DFT results

## PdNaKSe₂ (space group Cmc2₁)
PBEsol results
transverse elastic wave velocity in the polycrystal: 1.879 km/s
θD^el: 214.7 K

## LuSc3C2F4 (space group Cm)
PET-MAD-S 1.6+D3(BJ) (machine-learned potential) results
remark: doubtful: it relaxed to a cell whose proportions differ from the given one's by over 8%
transverse elastic wave velocity in the polycrystal: 3.236 km/s
θD^el: 460.3 K

## Ti6V2FePt3N3 (space group C2/m)
MACE-MPA-0 (machine-learned potential) results
transverse elastic wave velocity in the polycrystal: 2.973 km/s
θD^el: 422.4 K

## Ga₄Au₄Ca₂LaSr (space group C2/m)
SevenNet-0 (machine-learned potential) results
transverse elastic wave velocity in the polycrystal: 1.405 km/s
θD^el: 164.6 K